Computed values

the aqueous cleavage of the Si-O bond of Si(CH3)(OH)2-OSiH3 (a cluster model of a low-k organosilicate) by HCl, 3 further explicit waters, etchant at 1 mol/L, its parts already together, associative path | DLPNO-CCSD(T)/CBS//B3LYP-D4 plus ωB97M-V/SMD solvation (remark: this method missed its lab check) | Gibbs free energy of the reactant complex relative to the separated reactants at 25 °C 10.5 kJ mol⁻¹ | free energy of activation from the separated reactants to the first transition state at 25 °C (Si–Cl bond formation with 2 hydrogen transfers) 87.2 kJ mol⁻¹ | G_rel of the intermediate (adduct, 25 °C, separated reactants as reference) 83.8 kJ mol⁻¹ | free energy of the product complex with respect to the isolated reactants at 25 °C 49.0 kJ mol⁻¹
amorphous Ga2O3, O atom (neighbours Ga at 1.83 Å (which has 3 O), Ga at 1.88 Å (5 O), Ga at 1.98 Å (5 O); 2.91 Å from the defect) at an O vacancy (charge +1; the missing O was bonded to 3 Ga; nearest metals Ga at 1.9 Å, Ga at 2.3 Å, Ga at 2.5 Å, Ga at 2.7 Å and Ga at 2.9 Å) | HSE06 on r2SCAN geometries (remark: a learned potential made the glass; the structure isn't a minimum in HSE06; this form is never the stable one in HSE06) | s-orbital spin population in the atom's PAW sphere 0.005 electrons | spin-up minus spin-down p occupancy of the atom's PAW sphere 0.061 electrons
elementary step SiF2I* → SiFI* + F* on the Si-terminated (011) surface of MnP-type RhSi (axes b < a < c) | rev-vdW-DF2 (remark: not checked against measurements) | ΔE_rxn (species adsorbed separately) -0.39 eV
gas-phase dissociation InMe2I⁻ → InMeI + CH3⁻ | ωB97M-V//ωB97X-D3(BJ) (remark: not checked against measurements) | energy of dissociation at 0 K 3.59 eV
Co(CO)2(NO)* dissociation into Co(CO)(NO)* and CO* on Co(0001) | harmonic transition-state theory on RPBE//rev-vdW-DF2 | base-10 logarithm of the forward reaction rate constant in s⁻¹ at 200 °C 1.3 | base-10 logarithm of the forward reaction rate constant in s⁻¹ at 300 °C 3.0 | base-10 logarithm of the forward reaction rate constant in s⁻¹ at 400 °C 4.3
a-InGaZnO4 at a low density of 5.53 g/cm³, O atom (bonded to 3 Ga; 2.73 Å from the defect) at an O vacancy holding two H (charge +2; as one H on metal and a hydroxyl; the missing O was bonded to 1 In and 2 Ga; nearest metals Ga at 1.7 Å, In at 2.2 Å, Ga at 2.5 Å, Zn at 3.0 Å and Ga at 3.5 Å) | LAK on r2SCAN geometries (remark: such values missed their lab check; a learned potential made the glass) | ¹⁷O NMR quadrupolar coupling parameter C_Q 4.49 MHz
gas-phase reaction RuO4 → RuO2 + O2 | ωB97M(2)//PBE0-D3(BJ) (remark: not checked against measurements) | reaction enthalpy at 298 K 340.2 kJ mol⁻¹
HfO2:(Gd,F) in the polar Pca2₁ phase, 3.12% cation-site Gd and 1.56% anion-site F, stress-free, one quasi-random Hf31GdO63F cell, single domain, axis 1 the long one and 3 along the polarization as counted from fluorite | PBEsol (remark: not checked against measurements) | C11 383 GPa | C22 393 GPa | C33 383 GPa | C23 131 GPa | C13 117 GPa | C12 151 GPa
LaNi2Si2 in I4/mmm, tetragonal, r2SCAN structure | LAK | Fermi velocity averaged over the Fermi surface 5.03 ×10⁵ m/s
Ru (0001), bare, inhibitor layer of acetone (bound by acetone → C3H5O* + ½ H2), 1.57 nm² cell | optB88-vdW//r2SCAN+rVV10 (remark: r2SCAN+rVV10 missed its lab check on layers' densities and losses) | incremental reaction energy per molecule from 4.4 to 5.1 molecules per nm² -0.14 eV
(010) 180° DW in polar Pca21-phase HfO2, with the tetragonal pattern reversed and the polar layers in register, which is locally Pbca | HSE06 on r2SCAN+rVV10 geometries (remark: not checked against measurements) | theoretical bandgap energy (of a single domain, on the supercell's k-mesh) 6.1 eV | theoretical bandgap energy (with the walls, on the supercell's k-mesh) 6.0 eV | valence-band edge shift with respect to the single domain -0.01 eV | CBM relative to the single-domain CBM -0.10 eV
O-enriched TiN(001)/monoclinic HfO2(010)/TiN(001) heterostructure (O excess of 7.5 nm⁻²), O atom (bonded to 4 Ti at 2.00 to 2.31 Å; 0.3 Å from the defect's centre; 0.3 Å into the electrode from the electrode's outer plane) at an N vacancy (in the electrode's outer plane) in a stack | r2SCAN ΔSCF (remark: atoms' shifts narrowly missed their lab check; one small model of the interface; includes a wider rearrangement of the stack; atoms move off their sites) | O 1s CLS vs. the same atom with the defect absent 0.04 eV
gas-phase pre-insertion complex of GeH4 and SiH2 leading to GeH3SiH3, singlet | ωB97X-D3(BJ) | Ge-H bond length (bond that breaks during the reaction) 1.64 Å | bond order (Mayer) of the Ge–H bond broken on going from reactants to products 0.56 | Ge–Si distance (bond formed in the reaction) 2.68 Å | Mayer bond order for the germanium–silicon bond established in the course of the reaction 0.47 | Si–H distance (bond formed in the reaction) 1.78 Å | Mayer bond order for the silicon–hydrogen bond established in the course of the reaction 0.38
Mo(110)-(2×1)-O surface (0.5 ML, threefold hollow sites), reaction Ti(NMe2)4 → Ti(NMe2)3* + NMe2* (dissociative adsorption), 1.12 nm² cell | RPBE//r2SCAN+rVV10 (remark: not checked against measurements) | reactant adsorption energy (negative if bound) 1.61 eV | energy of the product relative to the separated reactants 1.46 eV | best-site reaction energy, separated reactants to product (best of the sites found) 0.36 eV
gas-phase ion-pair formation e⁻ + α-terpinene → C9H13⁺ (SMILES C[CH]C1=CC=C(C)CC1) + CH3⁻ + e⁻, parent molecule: 1-isopropyl-4-methyl-1,3-cyclohexadiene | PBE0-D3(BJ)//ωB97X-D3(BJ) (remark: not checked against measurements) | thermochemical threshold E_th(0 K) 8.99 eV
the Hf adatom on Al/Hf-terminated CrB-type HfAl(001), ideal cut | RPBE (remark: not checked against measurements; its lowest form is Hf on Al's site plus Al adatom; uses lower magnetic states in which it wasn't relaxed; this ideal face wouldn't be stable in equilibrium) | effective formation energy (stoichiometric bulk reference, 300 °C) 0.04 eV
gaseous InMe(NH2), name: amido(methyl)indium | ωB97X-D3(BJ) | In-C internuclear distance 2.184 Å | In-N internuclear distance 2.035 Å | angle between the In–C and In–N bonds 115 deg
gas-phase dissociation Fe(iPr-amd)⁻ → Fe + iPr-amd⁻, iPr-amd: N,N'-diisopropylacetamidinato | ωB97M-V//ωB97X-D3(BJ) (remark: not checked against measurements) | energy of dissociation at 0 K 1.32 eV
*RhCl(CO)2 → *Rh(CO)2 + *Cl on CH3*-precovered Rh(111), 6.0 CH3* nm⁻², 1.01 nm² cell | harmonic transition-state theory on optB88-vdW//rev-vdW-DF2 (remark: the same calculation in rev-vdW-DF2 missed its lab check on clean surfaces' barriers; the layer rearranges into a higher form than its reference, and a lower one may exist; the search may have missed a lower arrangement of the layer; may be too fast, as any rise to the separated fragments isn't counted) | base-10 logarithm of the forward reaction rate constant in s⁻¹ at 200 °C 9.5 | base-10 logarithm of the forward reaction rate constant in s⁻¹ at 300 °C 10.2 | base-10 logarithm of the forward reaction rate constant in s⁻¹ at 400 °C 10.6 | log10(reaction probability per collision from the gas) at 300 °C, site blocking by the layer ignored 0.0
O vacancy near the SiO2/Si0.75Ge0.25(001) interface, Si0.75Ge0.25 coherently strained to Si, 2.1 Å into the amorphous SiO2 from interface 2, at a site bonded to 2 Si | HSE06 (remark: one site in one model; one charge is only metastable; this method missed its lab check; includes rebonding) | offset ΔQ of the potential energy minima in the configuration coordinate diagram, +1/0 19.6 amu^½ Å
lithium- and aluminum-codoped wurtzite ZnO, with 4.17% and 4.17% of cation sites occupied, respectively, stress-free, one quasi-random Zn44Li2Al2O48 cell | r2SCAN+rVV10 (remark: not checked against measurements) | static dielectric constant in the c-plane, strain-clamped 8.52 | static dielectric constant parallel to c at constant strain, ε_∥^S 9.35
the gas-phase dissociation ZnFI → ZnF + I | r2SCAN-D4//ωB97X-D3(BJ) (remark: not checked against measurements) | ΔE_diss(0 K) 3.23 eV
gas-phase reaction TeH(SH) → TeH + SH | a collision-limit estimate on ωB97M(2)//PBE0-D3(BJ) (remark: not checked against measurements; spin-orbit coupling is treated only roughly) | common logarithm of an upper bound on the high-pressure-limit rate constant in s⁻¹ at 200 °C -7.2 | common logarithm of an upper bound on the high-pressure-limit rate constant in s⁻¹ at 300 °C -3.1 | common logarithm of an upper bound on the high-pressure-limit rate constant in s⁻¹ at 400 °C -0.3
CF2 adsorbed on amorphous SiO2 with 2.1 OSiMe3 and 2.1 OH per nm², coverage 0.69 per nm², intact | rev-vdW-DF2//r2SCAN+rVV10 (remark: not checked against measurements; one small patch, and a learned potential made the glass; the surface is metastable, as it has a lower form; at best metastable, as a reacted form is lower in r2SCAN+rVV10) | adsorption energy (negative if bound) -0.25 eV